r2SCAN gives Sc8N5 (R-3m) a magnetic moment per atom of 0.00 μB/atom. r2SCAN gives N4 Zr5 (#87) a formation energy from the elements of -1.76 eV per atom. r2SCAN, harmonic predicts that La2 O5 Sr2 (#15) has a r2SCAN frequency of the lowest optical mode at Γ (negative values denote imaginary frequencies) of 7 cm^-1, a r2SCAN maximum zone-center phonon frequency without the nonanalytic correction of 512 cm^-1, a r2SCAN frequency of the softest cell-doubling mode (imaginary shown as negative) of 6 cm^-1, a largest imaginary phonon frequency (r2SCAN, given as negative, 0 if none) of 0 cm^-1, a maximum phonon frequency (r2SCAN) of 514 cm^-1 and a r2SCAN phonon frequency averaged over all modes of 232 cm^-1. r2SCAN predicts that Cd1 Mg2 S4 Zn1 (#31) has a r2SCAN electronic dielectric constant of 4.51.